r²SCAN shifted to the HSE06 gap + spin-orbit coupling predicts that RbTlCu2Br4 (I222) has a n (E ∥ a, λ = 589 nm) of 2.06, a refractive index nb at 589 nm of 2.03 and a real part of the refractive index for E ∥ c at 589 nm of 2.05.
r²SCAN+rVV10 shifted to the HSE06 gap gives C13H17N7O (P-1) a principal refractive index at 589 nm (23° from a) of 1.52, a refractive index at 589 nm for light polarized at 44° to b of 1.91 and an index of refraction at 589 nm for light polarized 23° from the c-axis of 2.01.
r²SCAN shifted to the HSE06 gap + spin-orbit coupling predicts that Li2SnI6 (P-31m) has an ordinary index no at 589 nm (E ⊥ c) of 2.49 and a real part of the refractive index for E ∥ c at 589 nm of 2.34.
r²SCAN+rVV10 shifted to the HSE06 gap gives C13H9IN2O6 (P-1) a principal refractive index at 589 nm (40° from a) of 1.56, an index of refraction at 589 nm for light polarized 37° from the c-axis of 2.01 and a principal refractive index at 589 nm (51° from a) of 2.13.